DFT results

According to MS2, a P-on-Se substitution (P_Se) in WSSe (space group P-3m1) (sublattice concentration 1/8) (remark: doubtful: it includes the strain energy of another functional's geometry) has a substitutional energy of 1.38 eV.

According to TPSS, a sheet of SnPtS4 has an ionization potential of 6.15 eV.

According to rVV10, MnCrAl2O4Cl4 (space group Fmm2) (remark: doubtful: the gap is so narrow that the bands may be inverted) has an effective mass of electrons of 0.92 m0.

According to r2SCAN, a neutral Sb-on-Cu antisite in SrCuSb (space group P63/mmc) (24-atom cell) has an average outward movement of the atoms coordinating the defect site of 0.337 angstrom and a largest displacement of a host atom of 0.337 angstrom.